Relaxed structures from a DFT study of Fe on B's site at the B core of the 30° Shockley partial in BAs (F-43m)

They can include metastable forms and reference structures, such as a clean host or a free molecule. Learned potentials proposed many of the starting structures, and made any amorphous part.

The defect in the dipole's cell (As288B287Fe, charge +1, net moment 2 μB), relaxed in r2SCAN:
576
Lattice="18.0959 -16.6167 0.8433 17.1672 16.6167 -0.6945 0 0 13.5337" pbc="T T T"
As 10.552 7.949 -0.265
B 12.524 8.64 -0.175
B 24.256 8.636 -0.209
As 12.539 10.728 -0.162
B 14.579 3.106 -0.053
As 14.526 5.178 -0.112
As 20.394 5.179 -0.084
B 16.481 5.867 -0.089
B 22.332 5.88 -0.125
As 16.462 7.938 -0.106
As 22.314 7.94 -0.143
B 18.417 8.626 -0.1
As 18.422 10.697 -0.082
B 14.517 11.403 -0.097
B 20.375 11.383 -0.099
As 18.507 2.414 -0.01
B 20.441 3.111 -0.031
As 14.563 13.479 -0.039
As 20.401 13.454 -0.047
B 16.539 14.169 -0.008
As 16.668 -0.352 0.093
As 22.508 -0.34 0.111
B 12.801 0.333 0.081
B 18.601 0.343 0.078
B 24.424 0.381 0.086
B 22.645 -2.412 0.248
As 10.907 -0.386 0.154
B 10.94 -2.471 0.257
As 24.706 -5.863 0.391
B 9.051 -5.302 0.401
As 9.053 -3.281 0.397
As 26.681 -3.038 0.449
As 7.089 -5.936 0.497
B 26.678 -5.145 0.484
B 5.175 -2.474 0.604
As 5.227 -0.372 0.736
B 28.695 -2.37 0.754
B 3.344 0.352 0.817
As 34.758 -0.353 0.945
B 32.832 0.358 0.979
As 3.546 2.434 1.001
As 28.822 -0.285 1.108
B 5.551 3.11 1.08
As 5.594 5.188 1.157
B 29.107 3.193 1.294
As 29.136 5.241 1.325
B 7.58 5.852 1.322
B 9.565 8.656 1.394
As 9.649 2.364 1.5
As 27.173 2.537 1.521
As 11.564 5.169 1.497
B 25.235 5.936 1.469
As 13.515 7.946 1.534
As 25.232 7.977 1.462
B 11.609 3.091 1.567
B 23.341 3.14 1.614
As 17.467 5.176 1.615
As 23.31 5.205 1.56
B 13.528 5.867 1.557
B 19.413 5.867 1.606
As 19.393 7.934 1.589
B 15.48 8.631 1.579
B 21.339 8.624 1.561
As 15.492 10.707 1.597
As 21.338 10.686 1.575
B 17.455 11.394 1.618
As 8.094 -0.564 1.745
As 15.575 2.413 1.667
As 21.421 2.424 1.67
B 17.518 3.106 1.668
As 17.496 13.468 1.673
B 19.455 14.162 1.668
As 15.79 -14.172 1.841
B 17.749 -13.473 1.835
As 13.751 -0.36 1.808
As 19.583 -0.349 1.787
As 25.373 -0.298 1.813
B 9.906 0.313 1.811
B 15.681 0.343 1.777
B 21.502 0.351 1.771
As 17.796 -11.402 1.902
B 19.759 -10.713 1.922
B 15.865 -7.943 1.946
As 15.849 -5.876 1.937
B 17.795 -5.185 1.928
As 17.749 -3.115 1.882
B 13.84 -2.431 1.89
B 19.692 -2.421 1.885
B 13.913 -10.695 1.955
As 13.919 -8.633 1.976
As 19.777 -8.638 1.951
B 21.741 -7.953 1.995
As 21.734 -5.875 1.982
B 11.946 -5.208 1.992
B 23.696 -5.179 2.046
As 11.915 -3.141 1.952
As 23.66 -3.099 1.984
B 25.611 -2.363 2.046
As 25.694 -8.666 2.143
B 10.02 -7.974 2.082
As 10.015 -5.926 2.087
B 8.069 -2.57 2.078
As 27.677 -5.862 2.213
B 6.116 -5.253 2.213
As 6.128 -3.201 2.248
B 27.15 0.575 2.179
B 29.661 -5.193 2.364
As 29.703 -3.111 2.426
B 6.346 0.316 2.407
B 31.707 -2.438 2.506
As 2.383 -0.36 2.486
B 0.465 0.352 2.525
As 31.9 -0.352 2.66
B 30.022 0.356 2.721
As 6.555 2.384 2.766
As 30.083 2.457 2.914
B 28.166 5.93 3.038
B 8.578 3.026 3.095
As 8.578 5.135 3.059
As 26.203 5.301 3.145
As 10.554 7.947 3.118
B 26.201 3.298 3.163
B 10.554 5.85 3.153
As 22.315 7.944 3.243
B 12.527 8.634 3.211
B 24.258 8.639 3.18
As 12.545 10.718 3.225
As 12.62 2.402 3.309
As 24.321 2.463 3.302
B 14.573 3.104 3.334
As 14.523 5.177 3.272
As 20.396 5.182 3.301
B 16.479 5.866 3.296
B 22.333 5.883 3.259
As 16.461 7.939 3.277
B 18.417 8.627 3.283
As 18.425 10.699 3.3
B 14.52 11.398 3.29
B 20.38 11.387 3.284
As 20.414 13.459 3.333
B 24.352 0.372 3.441
As 18.509 2.415 3.376
B 20.442 3.113 3.354
As 14.569 13.473 3.351
B 16.542 14.168 3.381
As 18.704 -14.176 3.513
B 20.679 -13.477 3.543
As 16.677 -0.35 3.481
As 22.469 -0.338 3.49
B 12.744 0.333 3.486
B 18.605 0.345 3.467
B 14.85 -13.46 3.562
As 14.881 -11.392 3.623
As 20.733 -11.405 3.614
B 16.831 -10.704 3.605
As 16.842 -8.634 3.632
B 18.796 -7.946 3.638
As 18.782 -5.875 3.629
B 14.869 -5.188 3.629
As 14.827 -3.12 3.585
As 20.691 -3.115 3.602
B 10.927 -2.458 3.645
B 16.762 -2.422 3.562
B 22.637 -2.409 3.629
As 10.811 -0.393 3.559
B 22.709 -10.725 3.679
As 11.003 -8.644 3.747
As 22.732 -8.642 3.703
B 12.944 -7.947 3.68
As 12.931 -5.886 3.672
B 20.737 -5.186 3.653
B 24.706 -7.956 3.801
As 24.711 -5.859 3.769
B 9.026 -5.235 3.792
As 9.014 -3.169 3.79
As 26.702 -3.035 3.809
As 7.085 -5.925 3.886
B 26.687 -5.142 3.857
B 5.204 -2.479 3.985
B 27.234 0.57 4.007
B 28.739 -2.394 4.113
As 5.34 -0.392 4.094
B 3.412 0.342 4.172
As 34.762 -0.355 4.353
As 29.004 -0.319 4.363
B 32.85 0.354 4.388
As 3.559 2.428 4.376
B 5.558 3.104 4.452
As 5.598 5.186 4.535
B 29.139 3.2 4.636
As 27.22 2.52 4.725
As 29.148 5.244 4.692
B 7.582 5.85 4.703
B 9.566 8.656 4.776
As 9.622 2.354 4.891
As 11.558 5.164 4.883
As 23.314 5.205 4.944
B 13.525 5.862 4.943
B 25.243 5.929 4.861
As 13.514 7.941 4.92
As 25.235 7.972 4.858
B 21.336 8.624 4.945
As 25.534 -0.278 5.043
As 15.577 2.414 5.05
B 11.595 3.082 4.953
B 23.347 3.14 4.989
As 17.467 5.177 4.999
B 19.412 5.868 4.99
As 19.391 7.935 4.973
B 15.48 8.628 4.964
As 15.494 10.703 4.982
As 21.334 10.684 4.962
B 17.458 11.392 5.002
B 19.462 14.162 5.049
As 21.426 2.424 5.055
B 17.519 3.107 5.052
As 17.502 13.466 5.056
As 15.795 -14.171 5.227
B 17.751 -13.47 5.223
As 13.766 -0.359 5.175
As 19.589 -0.349 5.184
B 9.798 0.301 5.249
B 15.69 0.343 5.152
B 21.513 0.352 5.163
As 17.798 -11.399 5.286
B 13.92 -10.69 5.333
B 19.76 -10.709 5.307
As 19.779 -8.634 5.334
B 15.867 -7.941 5.329
As 15.851 -5.874 5.321
B 17.797 -5.183 5.312
As 11.918 -3.142 5.329
As 17.751 -3.113 5.268
B 13.843 -2.431 5.269
B 19.695 -2.42 5.271
As 13.922 -8.63 5.358
B 21.745 -7.948 5.379
As 21.741 -5.868 5.363
B 11.948 -5.209 5.37
B 23.707 -5.17 5.425
As 23.682 -3.085 5.356
B 25.647 -2.348 5.401
As 25.695 -8.666 5.525
B 10.022 -7.976 5.452
As 10.017 -5.929 5.451
B 8.042 -2.562 5.547
As 27.677 -5.861 5.593
B 6.11 -5.258 5.605
B 29.662 -5.198 5.748
As 6.114 -3.209 5.65
As 29.707 -3.12 5.81
B 6.231 0.334 5.848
B 31.702 -2.438 5.893
As 8.034 -0.559 5.912
As 2.417 -0.361 5.853
B 0.501 0.352 5.897
As 31.855 -0.346 6.058
B 29.935 0.381 6.097
As 6.528 2.396 6.161
As 30.058 2.463 6.288
As 8.572 5.138 6.445
B 28.177 5.917 6.413
B 8.567 3.032 6.482
B 26.261 3.148 6.497
As 26.242 5.219 6.508
B 10.551 5.851 6.538
As 10.552 7.949 6.502
B 22.332 5.882 6.639
As 22.314 7.942 6.625
B 12.527 8.634 6.596
B 24.256 8.636 6.563
As 12.544 10.718 6.61
As 12.629 2.403 6.689
As 24.349 2.457 6.669
B 14.577 3.107 6.716
B 20.442 3.111 6.735
As 14.525 5.179 6.657
As 20.395 5.18 6.684
B 16.48 5.867 6.68
As 16.461 7.939 6.662
B 18.416 8.627 6.669
As 18.422 10.698 6.687
B 14.521 11.397 6.673
B 20.374 11.384 6.67
As 14.572 13.472 6.734
As 20.4 13.455 6.722
As 22.567 -0.338 6.847
B 12.8 0.333 6.85
B 24.51 0.405 6.751
As 18.509 2.415 6.76
B 16.547 14.168 6.763
As 18.714 -14.175 6.894
B 14.841 -13.465 6.945
B 20.687 -13.479 6.922
B 16.76 -2.422 6.946
As 10.906 -0.386 6.922
As 16.67 -0.351 6.869
B 18.604 0.344 6.855
As 14.878 -11.394 7.005
As 20.736 -11.405 6.995
B 16.83 -10.705 6.989
As 16.843 -8.634 7.015
B 18.798 -7.944 7.022
As 18.787 -5.872 7.011
B 14.866 -5.187 7.013
B 20.744 -5.182 7.035
As 14.824 -3.119 6.97
As 20.705 -3.108 6.981
B 10.94 -2.471 7.025
B 22.663 -2.41 7.006
B 22.712 -10.728 7.06
As 11 -8.644 7.128
As 22.733 -8.643 7.085
B 12.943 -7.949 7.063
As 12.926 -5.886 7.056
B 24.707 -7.957 7.183
As 24.712 -5.86 7.151
B 9.05 -5.301 7.17
B 26.687 -5.142 7.239
As 9.052 -3.281 7.165
As 26.7 -3.033 7.187
As 7.089 -5.936 7.269
B 5.174 -2.473 7.373
B 28.73 -2.406 7.493
As 5.225 -0.372 7.505
B 3.342 0.352 7.587
As 34.784 -0.355 7.721
As 28.981 -0.338 7.765
B 32.872 0.355 7.754
As 3.546 2.435 7.769
B 5.551 3.111 7.848
As 5.594 5.189 7.924
B 29.146 3.191 8.038
As 29.148 5.24 8.08
B 7.579 5.852 8.089
As 27.225 2.522 8.203
B 25.254 5.902 8.221
As 25.241 7.957 8.227
B 9.564 8.659 8.16
As 9.648 2.365 8.268
B 11.608 3.091 8.335
As 11.563 5.17 8.265
As 23.318 5.202 8.318
B 13.527 5.867 8.327
As 13.514 7.946 8.306
B 15.479 8.631 8.348
B 21.339 8.623 8.328
As 21.339 10.685 8.343
As 15.575 2.413 8.435
As 21.437 2.422 8.429
B 17.52 3.106 8.436
B 23.354 3.14 8.357
As 17.468 5.176 8.383
B 19.414 5.867 8.374
As 19.393 7.934 8.357
As 15.491 10.706 8.368
B 17.454 11.394 8.388
As 17.496 13.468 8.446
B 19.454 14.163 8.44
As 8.093 -0.563 8.513
As 25.463 -0.348 8.517
B 15.68 0.342 8.546
B 21.569 0.352 8.531
B 27.308 0.514 8.47
As 15.797 -14.171 8.607
B 17.753 -13.471 8.604
As 17.757 -3.111 8.648
As 13.75 -0.361 8.576
As 19.622 -0.348 8.554
B 9.904 0.313 8.579
As 17.799 -11.4 8.669
B 13.921 -10.693 8.718
B 19.761 -10.712 8.689
As 13.922 -8.632 8.741
As 19.779 -8.637 8.717
B 15.868 -7.941 8.712
As 15.853 -5.874 8.703
As 21.738 -5.874 8.746
B 17.8 -5.182 8.694
As 11.914 -3.143 8.719
As 23.673 -3.107 8.745
B 13.84 -2.432 8.658
B 19.705 -2.419 8.65
B 10.023 -7.98 8.846
B 21.744 -7.952 8.762
B 11.946 -5.21 8.759
B 23.702 -5.184 8.81
B 8.068 -2.569 8.846
B 25.639 -2.4 8.809
As 25.693 -8.664 8.91
As 10.015 -5.93 8.854
As 27.673 -5.856 8.98
B 6.116 -5.253 8.982
As 6.128 -3.201 9.016
B 29.659 -5.195 9.133
As 29.701 -3.114 9.194
B 6.345 0.317 9.175
B 31.707 -2.439 9.274
As 2.383 -0.36 9.262
B 0.465 0.351 9.305
As 31.915 -0.354 9.428
B 30.034 0.351 9.463
As 6.554 2.385 9.533
As 30.081 2.451 9.678
As 8.577 5.137 9.826
B 28.172 5.915 9.799
B 8.577 3.027 9.862
B 26.224 3.22 9.931
As 26.22 5.262 9.905
B 10.553 5.852 9.92
As 10.551 7.951 9.886
B 24.264 8.628 9.942
As 14.523 5.177 10.04
B 22.34 5.876 10.022
As 16.461 7.939 10.045
As 22.318 7.939 10.007
B 12.524 8.64 9.981
As 12.537 10.727 9.998
As 12.62 2.402 10.076
As 18.516 2.414 10.139
As 24.309 2.476 10.062
B 14.573 3.103 10.101
B 20.452 3.109 10.116
As 20.4 5.178 10.065
B 16.479 5.866 10.063
B 18.417 8.627 10.051
As 18.425 10.699 10.069
B 14.515 11.402 10.061
B 20.38 11.387 10.052
As 14.558 13.477 10.124
As 20.415 13.459 10.101
As 16.685 -0.351 10.242
B 18.621 0.343 10.226
B 24.473 0.404 10.227
B 16.534 14.169 10.153
As 18.702 -14.176 10.284
B 14.848 -13.46 10.331
B 20.678 -13.478 10.312
B 16.765 -2.422 10.326
As 10.81 -0.393 10.325
As 22.553 -0.343 10.261
B 12.742 0.333 10.253
As 14.882 -11.392 10.39
As 20.732 -11.405 10.382
B 16.832 -10.704 10.372
B 22.708 -10.726 10.446
As 16.843 -8.633 10.399
B 12.944 -7.952 10.446
B 18.798 -7.945 10.405
As 12.93 -5.889 10.439
As 18.786 -5.872 10.395
B 14.87 -5.19 10.395
B 20.744 -5.184 10.419
As 14.829 -3.121 10.351
As 20.704 -3.109 10.367
B 10.926 -2.459 10.412
B 22.665 -2.415 10.398
Fe 26.77 0.715 10.428
As 11.002 -8.652 10.511
As 22.73 -8.644 10.47
As 24.706 -5.864 10.539
B 24.704 -7.959 10.568
B 9.026 -5.238 10.558
B 26.677 -5.145 10.63
As 9.014 -3.171 10.556
As 26.686 -3.04 10.591
As 7.087 -5.932 10.65
B 5.204 -2.478 10.753
B 28.697 -2.377 10.857
As 5.341 -0.391 10.864
B 3.413 0.342 10.943
As 28.866 -0.272 11.023
As 34.743 -0.354 11.132
As 3.559 2.428 11.144
B 32.818 0.355 11.171
B 5.558 3.104 11.22
As 5.598 5.186 11.302
B 29.135 3.194 11.418
As 29.142 5.249 11.465
B 7.582 5.851 11.47
B 9.563 8.659 11.545
As 27.195 2.613 11.636
As 11.557 5.164 11.649
B 25.249 5.905 11.628
As 25.239 7.959 11.619
As 9.622 2.355 11.657
B 11.595 3.082 11.719
As 23.314 5.2 11.712
B 13.525 5.863 11.71
As 13.513 7.943 11.687
As 19.392 7.933 11.739
B 15.479 8.629 11.73
B 21.338 8.621 11.71
As 15.492 10.704 11.749
As 21.336 10.682 11.727
As 15.579 2.413 11.814
As 21.428 2.421 11.821
B 17.522 3.106 11.816
B 23.349 3.136 11.772
As 17.469 5.176 11.764
B 19.415 5.866 11.755
B 17.457 11.393 11.768
As 17.5 13.466 11.823
B 19.46 14.162 11.816
As 13.767 -0.36 11.939
As 19.602 -0.35 11.937
B 15.691 0.342 11.913
B 21.538 0.35 11.925
As 15.783 -14.172 12
B 17.744 -13.472 11.992
As 17.753 -3.113 12.032
B 13.843 -2.432 12.034
B 19.699 -2.421 12.034
As 25.487 -0.309 12.044
B 9.799 0.3 12.016
As 17.794 -11.401 12.055
B 13.92 -10.693 12.102
B 19.758 -10.711 12.074
As 13.92 -8.631 12.126
As 19.777 -8.637 12.102
B 21.742 -7.952 12.147
B 15.867 -7.943 12.096
As 15.85 -5.875 12.088
As 21.736 -5.873 12.132
B 11.947 -5.211 12.136
B 17.797 -5.184 12.078
As 11.918 -3.144 12.094
As 23.671 -3.098 12.138
B 10.022 -7.982 12.218
As 10.017 -5.933 12.216
B 23.701 -5.181 12.197
B 25.639 -2.38 12.211
As 25.693 -8.666 12.293
B 8.043 -2.563 12.313
As 27.668 -5.856 12.366
B 6.111 -5.259 12.368
As 6.115 -3.21 12.415
B 29.645 -5.173 12.515
As 29.673 -3.076 12.582
As 2.412 -0.361 12.62
B 6.234 0.334 12.615
B 31.674 -2.427 12.66
As 8.035 -0.559 12.678
B 0.493 0.351 12.666
As 31.756 -0.335 12.823
B 29.778 0.4 12.881
As 6.529 2.396 12.927
As 30.03 2.468 13.084
B 8.568 3.032 13.249
As 8.573 5.138 13.212
B 28.168 5.917 13.191
As 26.222 5.241 13.308
B 10.552 5.851 13.304
B 26.23 3.172 13.362
As 12.63 2.403 13.455
As 24.323 2.449 13.465
As 18.711 -14.176 13.661
B 14.825 -13.468 13.718
B 20.685 -13.48 13.689
As 14.823 -3.119 13.735
B 16.759 -2.423 13.71
As 14.871 -11.397 13.777
As 20.735 -11.406 13.762
B 16.825 -10.708 13.757
B 22.711 -10.729 13.828
As 16.839 -8.636 13.783
B 12.941 -7.95 13.831
B 18.795 -7.947 13.789
As 12.925 -5.887 13.823
As 18.783 -5.875 13.779
B 14.865 -5.189 13.779
B 20.738 -5.186 13.804
As 20.694 -3.113 13.751
As 10.996 -8.643 13.898
As 22.731 -8.645 13.853
B 24.704 -7.959 13.952
